Simulation summary

When a slab model of the antipolar orthorhombic Pbca HfO2 (011) surface (free-standing, 5 cation layers) (clean slab, indexed to a 10.0 × 5.2 × 5.0 Å bulk cell) is calculated with LDA on r2SCAN+rVV10 geometries (remark: not checked against measurements; it may have no barrier to the lower form; only metastable), the surface energy (mean of both faces) is 2.06 J/m2, the relative energy with the bulk monoclinic (P21/c) phase set to zero is 959.8 meV per cation and the absolute vacuum-level difference between the two surfaces is 0.00 eV. We ran PBEsol on r2SCAN+rVV10 geometries on an unsupported 4-cation-layer (010) slab cleaved from ferroelectric o-ZrO2 (Pca21) (polar c axis, bare surfaces) (remark: not checked against measurements) and found that its surface energy (mean of both faces) is 1.69 J/m2, its relative energy with the bulk monoclinic (P21/c) phase set to zero is 759.7 meV per cation, its E(parent bulk) − E(monoclinic P21/c bulk) is 52.3 meV per cation and its absolute vacuum-level difference between the two surfaces is 0.00 eV.